Task: estimate the PBE+U result for BaSrCr₄O₈ in Immm, No. 71.
Answer: maximum local spin moment 2.860 Bohr magnetons